DFT results

MACE-MPA-0 (machine-learned potential) predicts that a neutral H interstitial defect in Ti2RuRh [Fm-3m, no. 225] (32 atoms per supercell, pure elements as reference) has an energy of formation of 0.15 eV. GGA-PBEsol gives Rh6Sn6SbS5 [P1, no. 1] (dopants on mutually distant sites) (remark: doubtful) a pair binding energy (negative = bound) of -0.144 eV. EAM (force field) predicts that NiPtCu12 [P-1] has a cell volume per atom of 11.7 Å3/atom. r²SCAN gives Br substituting for S in V5S4 [I4/m, no. 87] (1 in every 12 substituted) a substitution energy of 2.36 eV. r²SCAN+D3(BJ)-ATM gives a freestanding sheet of Mo3VSe7Te [Cm, no. 8] (2 layers thick) a cleavage energy of 0.36 J m⁻². r²SCAN gives Cs4Mg2Pb2As3P [Fmm2, no. 42] a cell volume per atom of 34.6 Å3/atom. DFT-LDA predicts that the (101) surface of Y5PtZn4 [P4/mmm] (13.8 Å film) has a DOS within ~0.2 eV of EF of 1.015 states/eV per atom. r²SCAN predicts that a neutral Zn-on-Mg antisite (site 2 of 2) in Mg2HgZn3Te6 [P3m1] (36-atom cell, from the pure elements) has an energy of formation of 0.96 eV. HSE gives a (11-20) slab of CdInPS [R3m, no. 160] (8.3 Å thick layer) a computed minimum direct band gap of 2.346 eV. r²SCAN+D3(BJ) gives Cl substituting for Se (site 3 of 4) in Ti2WMoSe8 [Imm2] (1 in 16) an a of 3.370 Å, a lattice constant b of 25.75 Å, a c of 5.837 Å, a mean distance between the dopant and its 3 nearest neighbours of 2.523 Å and an atomic volume change ΔΩ/Ω0 of -0.577 %. HSE12 gives Cd4ZnHgS6 [Cm, no. 8] (remark: doubtful: it includes the strain energy of another functional's geometry) an E_mix (ref. Cd2HgS3 and Cd2ZnS3, both Imm2) of 2.192 meV per atom. GGA-PBEsol gives TiNi2Al [Fm-3m] a formation energy per atom of -0.64 eV per atom. SG4 predicts that Ca6La3AlGa2N3 [C2/m] has a computed bandgap of 0.00 eV. GGA-PBEsol gives a (100)-oriented film of MgCdZn4O6 (t_film ≈ 13 Å, surface ∥ parent {001}_tet) an a of 3.069 Å, a lattice constant b of 6.186 Å, an average distance from each atom to its closest neighbor of 2.124 Å and an out-of-plane distance between the outermost atoms of 11.10 Å. GGA-PBEsol predicts that Ge substituting for Al in CrFe2AlB4 [Pmmm] (1 in 4) has a DOS within ~0.4 eV of EF of 0.516 states/eV per atom, a spin polarization ratio near the Fermi energy of -11.90 %, a cell spin magnetic moment of 9.671 μB and a largest local magnetic moment (spin contribution) of 1.111 μB. r²SCAN gives a (100) slab of InAu2Sb [Pmmn, no. 59] (8.7 Å thick layer) (remark: doubtful: it includes the strain energy of another functional's geometry) a specific surface energy of 0.68 J m⁻². HSE gives a (10-10) slab of GaBiTe2 [R-3m, no. 166] (6.3 Å thick layer) a computed bandgap of 0.00 eV. DD-r²SCANH gives Mg2YBiO6 [R3, no. 146] a computed energy gap between occupied and unoccupied states of 4.321 eV. GGA-PBEsol predicts that a (100) slab of Bi3Sb2Te2 [C2/m, no. 12] (7.2 Å thick layer) has a vacuum work function of 3.92 eV. r²SCAN predicts that P substituting for C in Sc4GeC2Bi [P-6m2, no. 187] (1 in every 8 substituted) (remark: doubtful: the cells may differ in a second way, such as a distortion that only some of them made, so their differences needn't come from the stated change) has a substitution energy of -0.86 eV. PET-OMat-S (machine-learned potential) predicts that a neutral Co monovacancy in VMnFeCo [F-43m, no. 216] (32 atoms per supercell, pure elements as reference) has an energy of formation of 2.37 eV. GGA-PBEsol gives MgZr3Sc3Sn [Pm, no. 6] a compression modulus of 79 GPa. GGA-PBEsol predicts that a neutral Li interstitial defect in SmC3O6H3 [R3m, no. 160] (26-atom host supercell) has a maximum atomic displacement in the host lattice of 2.094 Å. DFT-LDA gives a neutral C monovacancy (next to 2 Nb, 3 Ta and 1 Ti) in Ta3Nb2TiC6 [P-1, no. 2] (24-atom host supercell) a DOS within ~0.4 eV of EF of 0.334 states/eV per atom. HSE gives Ag5Pb2O6 [P-31m, no. 162] a DOS within ~0.4 eV of EF of 0.083 states/eV per atom. r²SCAN+D3(BJ)-ATM+SOC predicts that a freestanding sheet of W2S3Te [P2/m, no. 10] (layer number N = 1) (remark: doubtful) has an ionization potential (IP) of 4.79 eV. HSEsol gives BaAgGa3 [I4mm, no. 107] a DOS within ~0.2 eV of EF of 0.360 states/eV per atom. HSE predicts that InGaAl2NP3 [Cm, no. 8] has a computed bandgap of 0.20 eV. HSE gives a (100) slab of Zr6AuAg [I4/mmm, no. 139] (4.5 Å thick layer) (remark: doubtful: it includes the strain energy of another functional's geometry) a specific surface energy of 1.55 J m⁻². r²SCAN predicts that CrB4 [Immm, no. 71] has a Debye characteristic temperature from elastic data of 1340 K. r²SCAN+SOC gives a (11-20) slab of Nb3MoAl2C2 [P3m1, no. 156] (4.6 Å thick layer) a DOS within ~0.2 eV of EF of 0.437 states/eV per atom. optPBE-vdW predicts that IrNi2Sb6 [P-31m, no. 162] has a DOS within ~0.2 eV of EF of 0.338 states/eV per atom.